Calculated properties

| crystal | space group | case | functional | remark | ε∞ (isotropic average) | long-wavelength refractive index n∞ averaged over polarisation directions |
|---|---|---|---|---|---|---|
| Sn2RbCsO3 | R-3m, #166 | 3 GPa | DFT (PBEsol) | doubtful: two programs disagree under PBEsol | 5.698 | 2.387 |